{"formula": "Ni5As2", "sg": "Ibam", "measured": "Ni5As2 (P63cm): formation enthalpy = -251.1 kJ/mol, or -0.37178 eV/atom (single crystal, 298.15 K)", "xc": "r2SCAN+rVV10", "energy of formation [eV/atom]": -0.22}
{"formula": "MoIr2", "sg": "Pnma", "xc": "r2SCAN+SOC", "remark": "doubtful: it includes the strain energy of another functional's geometry", "energy of formation [eV/atom]": -0.35}
{"formula": "Cu2ZnGeSe4", "sg": "I-4", "xc": "r2SCAN", "energy of formation [eV/atom]": -0.44}
{"formula": "CaPtZnAl2", "sg": "I4mm", "xc": "r2SCAN", "energy of formation [eV/atom]": -0.71}
{"formula": "Sc4ZrRu5", "sg": "P4/mmm", "xc": "r2SCAN+rVV10", "energy of formation [eV/atom]": -0.62}
{"formula": "ZrMoWO8", "sg": "Cc", "xc": "PBEsol", "energy of formation [eV/atom]": -2.49}
{"formula": "ScFe2SiC", "sg": "Cmcm", "xc": "r2SCAN", "energy of formation [eV/atom]": -0.39}
{"formula": "NbW4CN4", "sg": "P3m1", "xc": "r2SCAN+SOC", "energy of formation [eV/atom]": -0.34}
{"formula": "GaVO4", "sg": "Cmcm", "xc": "HSE06", "energy of formation [eV/atom]": -2.20}
{"formula": "BaIrNiAs2", "sg": "I-4m2", "xc": "OFR2", "remark": "doubtful: it includes the strain energy of another functional's geometry", "energy of formation [eV/atom]": -0.66}
{"formula": "Cd3ZnHgSeTe4", "sg": "Pm", "xc": "PET-MAD-S 1.6 (machine-learned potential)", "energy of formation [eV/atom]": -0.53}
{"formula": "W2Mo4NbCrC8", "sg": "Cm", "xc": "OFR2", "remark": "doubtful: it includes the strain energy of another functional's geometry", "energy of formation [eV/atom]": -0.21}
{"formula": "Ta3Nb2Mo", "sg": "Cmmm", "xc": "r2SCAN", "energy of formation [eV/atom]": -0.07}
{"formula": "LaYPdCu", "sg": "F-43m", "xc": "HSE06", "remark": "doubtful: it includes the strain energy of another functional's geometry", "energy of formation [eV/atom]": -0.56}
{"formula": "MnFeAl", "sg": "P4/nmm", "xc": "PBEsol", "energy of formation [eV/atom]": -0.25}
{"formula": "Cd3Sn2PbAs3Sb3", "sg": "Cm", "xc": "HSE06", "energy of formation [eV/atom]": -0.09}
{"formula": "Ag2AlGaTe4", "sg": "Pc", "xc": "SCAN+rVV10", "remark": "doubtful: it includes the strain energy of another functional's geometry", "energy of formation [eV/atom]": -0.23}
{"formula": "CaPt2GeSi", "sg": "P4/nmm", "xc": "rev-vdW-DF2", "remark": "doubtful: it includes the strain energy of another functional's geometry", "energy of formation [eV/atom]": -0.83}
{"formula": "MgSc6Sn", "sg": "P-6m2", "xc": "r2SCAN", "energy of formation [eV/atom]": -0.24}
{"formula": "NiSe", "sg": "P63/m", "measured": "NiSe (phase not stated): formation enthalpy = -74.893 kJ/mol", "xc": "HSE06", "remark": "doubtful: it includes the strain energy of another functional's geometry", "energy of formation [eV/atom]": -0.20}
{"formula": "Ta4C2SeS3", "sg": "Pm", "xc": "LDA", "remark": "doubtful: it includes the strain energy of another functional's geometry", "energy of formation [eV/atom]": -1.01}
{"formula": "NiPt3Si4", "sg": "Pm", "xc": "PBEsol", "energy of formation [eV/atom]": -0.70}
{"formula": "AgCu6", "sg": "R-3", "xc": "r2SCAN+SOC", "remark": "doubtful: it includes the strain energy of another functional's geometry", "energy of formation [eV/atom]": 0.07}
{"formula": "WReSe4", "case": "sheet", "xc": "optB88-vdW", "energy of formation [eV/atom]": -0.23}
{"formula": "VMn2Al5", "sg": "I4/mmm", "xc": "SevenNet-0 (machine-learned potential)", "remark": "doubtful: it relaxed to a cell whose proportions differ from the given one's by over 8%", "energy of formation [eV/atom]": -0.26}
{"formula": "Hf2Mo3Si4", "sg": "P21/c", "xc": "r2SCAN", "energy of formation [eV/atom]": -0.67}
{"formula": "NiCu3", "sg": "Pmmn", "xc": "BEEF-vdW", "remark": "doubtful: it includes the strain energy of another functional's geometry", "energy of formation [eV/atom]": 0.04}
{"formula": "Al2Ga4NP3As2", "sg": "Pm", "xc": "r2SCAN", "energy of formation [eV/atom]": -0.49}
{"formula": "AlGa4NP4", "sg": "P1", "xc": "MACE-MPA-0+D3(BJ) (machine-learned potential)", "energy of formation [eV/atom]": -0.45}
{"formula": "Rh4Cu", "sg": "I4/m", "xc": "MACE-MPA-0 (machine-learned potential)", "energy of formation [eV/atom]": 0.03}
{"formula": "YTeBr", "sg": "Pmmn", "xc": "MACE-MPA-0+D3(BJ) (machine-learned potential)", "energy of formation [eV/atom]": -1.76}
{"formula": "Mo2Si3C5", "sg": "Imm2", "xc": "MS1", "remark": "doubtful: it includes the strain energy of another functional's geometry", "energy of formation [eV/atom]": 0.41}